First-principles data

crystal, case, method, remark, result
gas-phase protolysis CoCp(CO)2 + HCOOH → Co(HCOO)(CO)2 + CpH, -, transition-state theory with Eckart tunneling on ωB97M-V//ωB97X-D3(BJ), "this method missed its lab check on rates; needs a change of spin, so may be far slower", "log10 reaction probability per collision (100 °C, triplet channel, high-pressure limit) -11.5; log10 reaction probability per collision (200 °C, triplet channel, high-pressure limit) -10.0; log10 reaction probability per collision (300 °C, triplet channel, high-pressure limit) -9.0; log10 reaction probability per collision (400 °C, triplet channel, high-pressure limit) -8.3"
gas-phase reaction Ru(cyclo[CHCHCHCHN])(EtCp) + Si(OH)4 → Ru(cyclo[CHCHCHCHN])(OSi(OH)3) + EtCpH, "second reactant: a molecular model of a silanol, in a model with no Si-H; surface modeled: silica; EtCpH: 1-ethylcyclopentadiene", transition-state theory with Eckart tunneling on ωB97M-V//ωB97X-D3(BJ), not checked against measurements, common logarithm of the limiting high-pressure reaction probability per collision at 100 °C -31.8; common logarithm of the limiting high-pressure reaction probability per collision at 200 °C -26.2; common logarithm of the limiting high-pressure reaction probability per collision at 300 °C -22.8; common logarithm of the limiting high-pressure reaction probability per collision at 400 °C -20.4
silylation channel of the gas-phase Rh(CH2CHCH2)3 + Si2H6 reaction leading to Rh(CH2CHCH2)2(SiH3) + SiH3CH2CHCH2, -, transition-state theory with Eckart tunneling on ωB97M-V//ωB97X-D3(BJ), not checked against measurements, common logarithm of the limiting high-pressure reaction probability per collision at 100 °C -11.6; common logarithm of the limiting high-pressure reaction probability per collision at 200 °C -10.4; common logarithm of the limiting high-pressure reaction probability per collision at 300 °C -9.7; common logarithm of the limiting high-pressure reaction probability per collision at 400 °C -9.1
gas-phase reaction Si(CH3)3(OCH3) + cyclo[OSiH2OSiH2OSiH2OSiH2] → Si(CH3)3(OSiH2OSiH2OSiH2OSiH2OCH3), second reactant: a molecular model of a siloxane ring of four Si; surface modeled: silica, transition-state theory with Eckart tunneling on ωB97M-V//ωB97X-D3(BJ), not checked against measurements, common logarithm of the limiting high-pressure reaction probability per collision at 100 °C -22.1; common logarithm of the limiting high-pressure reaction probability per collision at 200 °C -19.1; common logarithm of the limiting high-pressure reaction probability per collision at 300 °C -17.1; common logarithm of the limiting high-pressure reaction probability per collision at 400 °C -15.7
bare TiN(100), "reaction Ru(chd)(CO)3 → C9H7O3Ru* + H* (by C-H scission, on the surface's metal atoms; Ru(chd)(CO)3 = tricarbonyl(1,3-cyclohexadiene)ruthenium) at a full inhibitor layer of acetylacetone (enol) (bound by Hacac → C5H7O2* + ½ H2; 3.4 per nm²), less one molecule per cell,, 1.78 nm² cell, gas at 10 Pa", transition-state theory on optB88-vdW//r²SCAN+rVV10, "not checked against measurements; from a constrained structure, not a true saddle; with estimated vibrations", decadic logarithm of the reaction probability per incident molecule at 250 °C -20.6
gas-phase addition pathway from MoOF4 + CH3OH to Mo(CH3O)(OH)F4, -, transition-state theory with Eckart tunneling on ωB97M-V//ωB97X-D3(BJ) (ωB97X-V for some structures), not checked against measurements; may be far slower at low pressure, common logarithm of the limiting high-pressure reaction probability per collision at 100 °C -16.7; common logarithm of the limiting high-pressure reaction probability per collision at 200 °C -14.4; common logarithm of the limiting high-pressure reaction probability per collision at 300 °C -12.8; common logarithm of the limiting high-pressure reaction probability per collision at 400 °C -11.6
gas-phase protolysis MoO2Br2 + CH3CH(CH3)OH → MoO2(CH3CH(CH3)O)Br + HBr, -, transition-state theory with Eckart tunneling on ωB97M-V//ωB97X-D3(BJ), this method missed its lab check on rates, common logarithm of the limiting high-pressure reaction probability per collision at 100 °C -9.4; common logarithm of the limiting high-pressure reaction probability per collision at 200 °C -8.8; common logarithm of the limiting high-pressure reaction probability per collision at 300 °C -8.3; common logarithm of the limiting high-pressure reaction probability per collision at 400 °C -8.0
bare W(110), "reaction Mo(PhEt)2 → C16H19Mo* + H* (by C-H scission; Mo(PhEt)2 = bis(ethylbenzene)molybdenum) at a full inhibitor layer of aniline (bound by aniline → C6H6N* + ½ H2; 2.0 per nm²), less one molecule per cell,, 1.48 nm² cell, gas at 10 Pa", transition-state theory on optB88-vdW//r²SCAN+rVV10, not checked against measurements; a structure isn't fully relaxed; with estimated vibrations, decadic logarithm of the reaction probability per incident molecule at 250 °C 0.0
hydroxylated monoclinic ZrO2(-111) with 4.5 bridging OH nm⁻², "reaction O-H* + Mo(NtBu)2(NMe2)2 → O-Mo(NtBu)2(NMe2)* + HNMe2 (Mo(NtBu)2(NMe2)2 = bis(tert-butylimido)bis(dimethylamido)molybdenum), surface cell area 1.33 nm², p = 10 Pa", transition-state theory on HSE06-D3(BJ)//r²SCAN+rVV10, r2SCAN+rVV10 missed its lab check on sticking probabilities; a lower path may exist, decadic logarithm of the reaction probability per incident molecule at 250 °C 0.0
protolytic elimination of HBr from TiBr4 + CH3OH to form Ti(CH3O)Br3 in the gas phase, -, transition-state theory with Eckart tunneling on ωB97M-V//ωB97X-D3(BJ), this method missed its lab check on rates, common logarithm of the limiting high-pressure reaction probability per collision at 100 °C -7.5; common logarithm of the limiting high-pressure reaction probability per collision at 200 °C -6.9; common logarithm of the limiting high-pressure reaction probability per collision at 300 °C -6.4; common logarithm of the limiting high-pressure reaction probability per collision at 400 °C -6.1
the gas-phase reaction CH3C(O)OH + Si(NH2)(OSiH3)3 → NH3 + Si(OSiH3)3(OC(O)(CH3)), second reactant: a molecular model of an amino group on oxide; surface modeled: silicon oxynitride, transition-state theory with Eckart tunneling on ωB97M-V//ωB97X-D3(BJ), "not checked against measurements; overstated, as the saddle lies below the reactants", common logarithm of the limiting high-pressure reaction probability per collision at 100 °C -6.3; common logarithm of the limiting high-pressure reaction probability per collision at 200 °C -6.6; common logarithm of the limiting high-pressure reaction probability per collision at 300 °C -6.9; common logarithm of the limiting high-pressure reaction probability per collision at 400 °C -7.0
clean Mo(110), "reaction HfCp2Cl2 → Hf(C5H5)2Cl* + Cl* (HfCp2Cl2 = dichlorobis(cyclopentadienyl)hafnium), surface cell area 1.12 nm², p = 10 Pa", transition-state theory on optB88-vdW//r²SCAN+rVV10, r2SCAN+rVV10 missed its lab check on sticking probabilities; an upper limit; no saddle was found; with estimated vibrations, decadic logarithm of the reaction probability per incident molecule at 250 °C 0.0
the gas-phase reaction Hf(CH3O)(MeCp)2(CH3) + cyclo[OSiH2OSiH2] → Hf(OSiH2OSiH2OCH3)(MeCp)2(CH3), second reactant: a molecular model of a siloxane ring of two Si; surface modeled: silica, transition-state theory with Eckart tunneling on ωB97M-V//ωB97X-D3(BJ), "not checked against measurements; in ωB97M-V at 300 °C it's limited by collisions, so only an upper bound; overstated, as the saddle lies below the reactants", common logarithm of the limiting high-pressure reaction probability per collision at 100 °C 0.0; common logarithm of the limiting high-pressure reaction probability per collision at 200 °C 0.0; common logarithm of the limiting high-pressure reaction probability per collision at 300 °C 0.0; common logarithm of the limiting high-pressure reaction probability per collision at 400 °C -0.2
gas-phase reaction CH3CH2OH + SiF(OSiH3)3 → HF + Si(OSiH3)3(OCH2CH3), second reactant: a molecular model of a fluoride; surface modeled: silica, transition-state theory with Eckart tunneling on ωB97M-V//ωB97X-D3(BJ), not checked against measurements, common logarithm of the limiting high-pressure reaction probability per collision at 100 °C -17.6; common logarithm of the limiting high-pressure reaction probability per collision at 200 °C -15.4; common logarithm of the limiting high-pressure reaction probability per collision at 300 °C -13.9; common logarithm of the limiting high-pressure reaction probability per collision at 400 °C -12.8
a-MoO3 with 4.1 OH/nm² (Mo native oxide model), "reaction O-H* + Ru(acac)3 → O-Ru(acac)2* + Hacac (Ru(acac)3 = tris(acetylacetonato)ruthenium), surface cell area 1.46 nm², p = 10 Pa", transition-state theory on optB88-vdW//r²SCAN+rVV10, "r2SCAN+rVV10 missed its lab check on sticking probabilities; an upper limit; from a constrained structure, not a true saddle; one patch of a glass that a learned potential made; with estimated vibrations", decadic logarithm of the reaction probability per incident molecule at 250 °C -0.3
protolytic elimination of HCl from RhCl(PF3)2 + N2H4 to form Rh(NH2NH)(PF3)2 in the gas phase, -, transition-state theory with Eckart tunneling on ωB97M-V//ωB97X-D3(BJ), "this method missed its lab check on rates; overstated, as the saddle lies below the reactants; the pair may be trapped as a complex", common logarithm of the limiting high-pressure reaction probability per collision at 100 °C -0.8; common logarithm of the limiting high-pressure reaction probability per collision at 200 °C -1.4; common logarithm of the limiting high-pressure reaction probability per collision at 300 °C -2.2; common logarithm of the limiting high-pressure reaction probability per collision at 400 °C -2.8